Calculated properties

Compound & System & Theory & Remark & Result \\
\hline
hydrolysis of the Si–N bond in the silicon nitride cluster model Si(NHSiH$_{3}$)$_{2}$(NH$_{2}$)-NHSiH$_{3}$ by water in aqueous solution & 3 further explicit waters, in pure water, associative path & ωB97M-V/C-PCM//B3LYP-D4 & this method missed its lab check; in ωB97M-V/SMD it lies below a neighboring minimum, so is no barrier from that side & Gibbs energy ΔG of the Si–N bond-breaking transition state TS3 at 25 °C referenced to infinitely separated reactants 40.6 kJ/mol \\
aqueous cleavage of the Si-O bond of Si(OSiH3)2(CH3)-OSiH3 (a cluster model of a low-k organosilicate) by HF with acetic acid & 3 further explicit waters, etchant at 1 mol/L, its parts already together, associative path & ωB97M-V/SMD//B3LYP-D4 & this method missed its lab check; in ωB97M-V/SMD it lies below a neighboring minimum, so is no barrier from that side & Gibbs energy ΔG of the Si–O bond-breaking transition state TS3 at 25 °C referenced to infinitely separated reactants 46.6 kJ/mol \\
aqueous cleavage of the Zn-O bond of Zn(OH)(H2O)2-OSn(OH)3 (a cluster model of an oxide of In, Ga, Zn or Sn, such as IGZO or ITO) by HF with H3O⁺ & 3 further explicit waters, etchant at 1 mol/L, its parts already together, a path on which the metal first binds the new group & r2SCAN-D4/SMD//B3LYP-D4 & this method missed its lab check; no saddle was found, so a constrained structure stands in for it; includes the metal's uptake of water; the metal may hold too few waters; forms with a further bridge, which can be much lower, were left out & Gibbs energy ΔG of the Zn–O bond-breaking transition state TS3 at 25 °C referenced to infinitely separated reactants -109.2 kJ/mol \\
wet-etch step in which H$_{3}$PO$_{4}$ in water breaks the Ga-As bond of the GaAs cluster model Ga(OH)$_{2}$(H$_{2}$O)-AsH$_{2}$ & 3 further explicit waters, etchant at 1 mol/L, a path on which the metal first binds the new group & ωB97M-V/SMD//B3LYP-D4 & this method missed its lab check; in ωB97M-V/SMD it lies below a neighboring minimum, so is no barrier from that side; includes the metal's uptake of water; the metal may hold too few waters & Gibbs energy ΔG of the Ga–As bond-breaking transition state TS3 at 25 °C referenced to infinitely separated reactants -4.9 kJ/mol \\
the aqueous cleavage of the Si-H bond of SiH-H on an edge of a ten-atom cage cut from silicon and capped with H, as on a (100) face (a cluster model of silicon) by OH⁻ & 3 further explicit waters, etchant at 1 mol/L, associative path & r2SCAN-D4/SMD//B3LYP-D4 & this method missed its lab check; in ωB97M-V/SMD it lies below a neighboring minimum, so is no barrier from that side & ΔG(TS3, H transfer) vs. separated reactants at 25 °C 34.9 kJ/mol \\
aqueous Si(NH$_{2}$)$_{3}$-N(CH$_{3}$)SiH$_{3}$ + OH⁻ reaction (Si–N cleavage, SiCN cluster model) & 3 further explicit waters, etchant at 1 mol/L, associative path & LC-ωPBE-D3(BJ)/SMD//B3LYP-D4 & this method missed its lab check; in ωB97M-V/SMD it lies below a neighboring minimum, so is no barrier from that side & ΔG(TS3, H transfer) vs. separated reactants at 25 °C 57.1 kJ/mol \\
Si-H bond cleavage in Si(GeH$_{3}$)$_{2}$(OH)-H (SiGe cluster model) by aqueous OH⁻ & 3 further explicit waters, etchant at 1 mol/L, associative path & LC-ωPBE-D3(BJ)/SMD//B3LYP-D4 & this method missed its lab check; in ωB97M-V/SMD it lies below a neighboring minimum, so is no barrier from that side & ΔG(TS3, H transfer) vs. separated reactants at 25 °C 31.7 kJ/mol \\
the aqueous cleavage of the Si-N bond of Si(OH)3-N(SiH3)2 (a cluster model of silicon nitride) by water (helped by ethylenediamine) & 3 further explicit waters, etchant at 1 mol/L, associative path & ωB97M-V/C-PCM//B3LYP-D4 & this method missed its lab check; in ωB97M-V/SMD it lies below a neighboring minimum, so is no barrier from that side & Gibbs free energy of TS3 (Si-N bond cleavage and H transfer) relative to the separated reactants at 25 °C 47.1 kJ/mol \\
the aqueous cleavage of the Zr-O bond of ZrF3-OZr(OH)3 (a cluster model of ZrO2) by H2O2 (keeping its O-O bond) & 3 further explicit waters, etchant at 1 mol/L, a path on which the metal first binds the new group & ωB97M-V/SMD//B3LYP-D4 & this method missed its lab check; in ωB97M-V/SMD it lies below a neighboring minimum, so is no barrier from that side; includes the metal's uptake of water; the metal may hold too few waters; forms with a further bridge, which can be much lower, were left out & G(TS3) − ΣG(isolated reactants) for Zr–O bond making with H transfer at 25 °C -100.7 kJ/mol \\
Ta–N bond-breaking step in wet etching of surface-oxidized tantalum nitride by aqueous H$_{2}$O$_{2}$ (TaO(OH)$_{2}$-NHTaO(OH)$_{2}$ cluster, no O–O scission) & 3 further explicit waters, etchant at 1 mol/L, a path on which the metal first binds the new group & ωB97M-V/C-PCM//B3LYP-D4 & this method missed its lab check; no saddle was found, so a constrained structure stands in for it; includes the metal's uptake of water; the metal may hold too few waters; forms with a further bridge, which can be much lower, were left out & Gibbs energy ΔG of the Ta–N bond-breaking transition state TS3 at 25 °C referenced to infinitely separated reactants -90.1 kJ/mol \\
aqueous-phase Si–O bond scission in the SiO$_{2}$ model cluster Si(OSiH$_{3}$)$_{2}$(OH)-OSiH$_{3}$ by H2O with the assistance of H$_{2}$PO$_{4}$⁻ & 3 further explicit waters, etchant at 1 mol/L, associative path & PBE0-D3(BJ)/SMD//B3LYP-D4 & this method missed its lab check; in ωB97M-V/SMD it lies below a neighboring minimum, so is no barrier from that side & ΔG(TS3, H transfer) vs. separated reactants at 25 °C 52.8 kJ/mol; ΔG(isolated reactants → Si–O cleavage TS4) at 25 °C 56.0 kJ/mol \\
aqueous cleavage of the Si-H bond of SiH(SiH3)2-H (a cluster model of silicon) by OH⁻ with N(CH3)4⁺ & 3 further explicit waters, etchant at 1 mol/L, its parts already together, associative path & ωB97M-V/SMD//B3LYP-D4 & this method missed its lab check; in ωB97M-V/SMD it lies below a neighboring minimum, so is no barrier from that side & ΔG(TS3, H transfer) vs. separated reactants at 25 °C 50.3 kJ/mol \\
aqueous-phase hydrolysis of the Si-O linkage by H$_{3}$O⁺ in the SiF$_{3}$-OSi(OH)$_{2}$F cluster representing SiO$_{2}$ & 3 further explicit waters, etchant at 1 mol/L, associative path & r2SCAN-D4/SMD//B3LYP-D4 & this method missed its lab check; in ωB97M-V/SMD it lies below a neighboring minimum, so is no barrier from that side; probably too high, as the hydronium must stay beside the bond & ΔG(TS3, H transfer) vs. separated reactants at 25 °C 54.0 kJ/mol \\
the aqueous oxidation of the Ge-Si bond of GeH2(SiH3)-SiH3 (a cluster model of SiGe) by H2O2 with F⁻ & 3 further explicit waters, etchant at 1 mol/L, its parts already together, multistep oxidation & ωB97M-V/C-PCM//B3LYP-D4 & this method missed its lab check; no saddle was found, so a constrained structure stands in for it & ΔG‡ for Si-O bond formation via TS3 measured from the separated reactants at 25 °C 53.0 kJ/mol \\
aqueous-phase scission by HF of the Ga–O linkage in the [Ga(OH)$_{3}$–OSi(OH)$_{3}$]⁻ cluster representing a silicate of gallium & 3 further explicit waters, etchant at 1 mol/L, a path on which the metal first binds the new group & PBE0-D3(BJ)/SMD//B3LYP-D4 & this method missed its lab check; in ωB97M-V/SMD it lies below a neighboring minimum, so is no barrier from that side; includes the metal's uptake of water; the metal may hold too few waters; forms with a further bridge, which can be much lower, were left out & Gibbs energy ΔG of the Ga–O bond-breaking transition state TS3 at 25 °C referenced to infinitely separated reactants 4.9 kJ/mol \\
aqueous-phase Si–O bond-breaking reaction between H$_{3}$PO$_{4}$ and SiF$_{3}$-OH & 3 further explicit waters, etchant at 1 mol/L, associative path & LC-ωPBE-D3(BJ)/SMD//B3LYP-D4 & this method missed its lab check; in ωB97M-V/SMD it lies below a neighboring minimum, so is no barrier from that side & ΔG(TS3, H transfer) vs. separated reactants at 25 °C 12.4 kJ/mol \\
aqueous-phase Si–O bond scission in the SiO$_{2}$ cluster model Si(OH)$_{2}$F-OSiH$_{3}$ by HF in the presence of HCl & 3 further explicit waters, etchant at 1 mol/L, its parts already together, associative path & LC-ωPBE-D3(BJ)/SMD//B3LYP-D4 & this method missed its lab check; in ωB97M-V/SMD it lies below a neighboring minimum, so is no barrier from that side & Gibbs energy ΔG of the Si–O bond-breaking transition state TS3 at 25 °C referenced to infinitely separated reactants 39.0 kJ/mol \\
aqueous cleavage of the Si-N bond of Si(NH2)3-NHSiH3 (a cluster model of silicon nitride) by HO2⁻ (keeping its O-O bond) & 3 further explicit waters, etchant at 1 mol/L, associative path & ωB97M-V/SMD//B3LYP-D4 & this method missed its lab check; in ωB97M-V/SMD it lies below a neighboring minimum, so is no barrier from that side & Gibbs free energy of TS3 (Si-N bond cleavage and H transfer) relative to the separated reactants at 25 °C 45.0 kJ/mol \\
aqueous cleavage of the Sn-O bond of Sn(CH3)(OH)2-OSn(OH)2CH3 (a cluster model of a tin-oxo resist) by two HF & 3 further explicit waters, etchant at 1 mol/L, its parts already together, a path on which the metal first binds the new group & ωB97M-V/SMD//B3LYP-D4 & this method missed its lab check; no saddle was found, so a constrained structure stands in for it; includes the metal's uptake of water; the metal may hold too few waters; forms with a further bridge, which can be much lower, were left out & ΔG‡ for Sn-F bond formation via TS3 measured from the separated reactants at 25 °C -20.1 kJ/mol \\
the aqueous cleavage of the Si-Ge bond of Si(GeH3)(OH)2-GeH3 (a cluster model of SiGe) by HF with H3O⁺ & 3 further explicit waters, etchant at 1 mol/L, its parts already together, associative path & PBE0-D3(BJ)/SMD//B3LYP-D4 & this method missed its lab check; in ωB97M-V/SMD it lies below a neighboring minimum, so is no barrier from that side & Gibbs energy ΔG of transition state 3 (involving 2 hydrogen transfers) at 25 °C referenced to the reactants at infinite separation 58.3 kJ/mol \\
aqueous cleavage of the Si-O bond of Si(C3H7)(OH)2-OSiH3 (a cluster model of a low-k film or a silane's monolayer) by HF with H3O⁺ & 3 further explicit waters, etchant at 1 mol/L, its parts already together, associative path & PBE0-D3(BJ)/SMD//B3LYP-D4 & this method missed its lab check; in ωB97M-V/SMD it lies below a neighboring minimum, so is no barrier from that side & Gibbs energy ΔG of the Si–O bond-breaking transition state TS3 at 25 °C referenced to infinitely separated reactants 55.4 kJ/mol \\
aqueous cleavage of the Si-O bond of Si(OH)3-OH by HF with HCl & 3 further explicit waters, etchant at 1 mol/L, its parts already together, associative path & ωB97M-V/SMD//B3LYP-D4 & this method missed its lab check & Gibbs energy ΔG of the Si–O bond-breaking transition state TS3 at 25 °C referenced to infinitely separated reactants 12.8 kJ/mol; G$_{rel}$ of the product complex (25 °C, reference: infinitely separated reactants) -14.6 kJ/mol \\
the aqueous cleavage of the Si-N bond of Si(OSiH3)2(NH2)-NHSiH3 (a cluster model of silicon oxynitride) by water & 3 further explicit waters, in pure water, associative path & ωB97M-V/SMD//B3LYP-D4 & this method missed its lab check; in ωB97M-V/SMD it lies below a neighboring minimum, so is no barrier from that side & Gibbs energy ΔG of the Si–N bond-breaking transition state TS3 at 25 °C referenced to infinitely separated reactants 17.8 kJ/mol \\
the aqueous cleavage of the Si-Si bond of Si(OH)3-SiH3 (a cluster model of silicon) by water (helped by ethylenediamine) & 3 further explicit waters, etchant at 1 mol/L, associative path & r2SCAN-D4/SMD//B3LYP-D4 & this method missed its lab check; a structure keeps a stray imaginary mode & ΔG(TS3, H transfer) vs. separated reactants at 25 °C -4.5 kJ/mol \\